Simulation summary

Formula; Space group; Case; Theory; Ionization energy [eV]; experiment
cubic aluminum nitride(110) surface; #216; 13.9 Å thin film; DFT-PBEsol; 5.69; AlN (P63mc): ionisation energy = 9.5 eV (air-exposed epitaxial film, unchanged after sputter and anneal, synchrotron ARUPS)